DD-RSH-CAM predicts that Ta_Ba in tetragonal perovskite BaO₃Ti (remark: By its imaginary polar vibration the perfect crystal would distort at 0 K, and these numbers are for the undistorted form) has a transition level above valence band (+3/+2) of 3.29 eV and a transition level below conduction band (+3/+2) of 1.05 eV.